At the r2SCAN with HSE06 band edges level, a Ga self-interstitial in zinc gallium sulfide (P$\bar{4}$2m) (under the most favorable growth conditions for the defect) (remark: further charges may be stable) shows a formation energy with Fermi level in mid gap of 1.16 eV. At the r2SCAN with HSE06 band edges level, Rh on Al's site in alpha-Al2O3 (R-3c) (in the growth that favours it most) (remark: further charges may be stable) shows a formation energy with Fermi level in mid gap of 0.71 eV. At the r2SCAN with HSE06 band edges level, Nb on Hf's site in cotunnite HfO2 (Pnma) (in the growth that favours it most) (remark: further charges may be stable) shows a formation energy with Fermi level in mid gap of -0.23 eV. According to r2SCAN with HSE06 band edges, Li on Cd's site in CdSO4·H2O (P21/c) (in the growth that favours it most) (remark: further charges may be stable) has a formation energy with Fermi level in mid gap of 0.14 eV.